Cobalt at the aluminum position (Co_Al) in copper dialuminide (CuAl2) (space group I4/mcm) was studied in RPBE (remark: not checked against measurements; it's magnetic in only some functionals), where its formation energy relative to the most stable Co site in the extreme Cu-rich limit, where a native defect has zero formation energy equals 0.93 eV, its formation energy relative to the most stable Co site in the extreme Al-rich limit, where a native defect has zero formation energy equals 2.06 eV and its formation energy above that of the most favorable Co site, for chemical potentials at the middle of their allowed range equals 1.50 eV.
Within r²SCAN, Co on Si's site in TaSi2 (space group P6222) (remark: not checked against measurements; it's magnetic in only some functionals) is found to have a formation energy relative to the most stable Co site in the extreme Ta-rich limit, where a native defect has zero formation energy of 0.00 eV, a formation energy relative to the most stable Co site in the extreme Si-rich limit, where a native defect has zero formation energy of 2.97 eV and a formation energy above that of the most favorable Co site, for chemical potentials at the middle of their allowed range of 0.00 eV.
Cobalt at the silicon position (Co_Si) in trimolybdenum silicide (Mo3Si) (space group Pm-3n) was studied in r²SCAN (remark: not checked against measurements; it's magnetic in only some functionals), where its formation energy relative to the most stable Co site in the extreme Mo-rich limit, where a native defect has zero formation energy equals 0.00 eV, its formation energy relative to the most stable Co site in the extreme Si-rich limit, where a native defect has zero formation energy equals 1.85 eV and its formation energy above that of the most favorable Co site, for chemical potentials at the middle of their allowed range equals 0.00 eV.
Within r²SCAN, cobalt at the silicon position (Co_Si) in vanadium disilicide (VSi2) (space group P6222) (remark: not checked against measurements; it's magnetic in only some functionals) is found to have a formation energy relative to the most stable Co site in the extreme V-rich limit, where a native defect has zero formation energy of 0.00 eV, a formation energy relative to the most stable Co site in the extreme Si-rich limit, where a native defect has zero formation energy of 4.03 eV and a formation energy above that of the most favorable Co site, for chemical potentials at the middle of their allowed range of 1.40 eV.
Within r²SCAN, Co on Al's site in Al3Ti (space group I4/mmm) (the 2b Al site, D022 structure) (remark: not checked against measurements) is found to have a formation energy relative to the most stable Co site in the extreme Al-rich limit, where a native defect has zero formation energy of 2.02 eV, a formation energy relative to the most stable Co site in the extreme Ti-rich limit, where a native defect has zero formation energy of 0.21 eV and a formation energy above that of the most favorable Co site, for chemical potentials at the middle of their allowed range of 0.69 eV.